Simulation summary

[PET-OMat-S (machine-learned potential)] orthorhombic LaScO3 (Pnma), +2% biaxial strain in the (001) plane, other dimensions held: strain energy Es = 10.93 meV per atom, direction-averaged in-plane stress σip (positive for tension) = 6.162 GPa
[rev-vdW-DF2] SnGeSSe (Pm), -1% biaxial strain in the (001) plane: mh* (harmonic average over directions) = 0.440 m_0, strain energy Es = 1.498 meV per atom, direction-averaged in-plane stress σip (positive for tension) = -0.907 GPa